crystal, symmetry, system, functional, surface formation energy [J/m^2]
Al3GaAs2Sb2 (11-20), "P3m1, #156", 4.2 Å thick film, hybrid DFT (HSE06), 0.47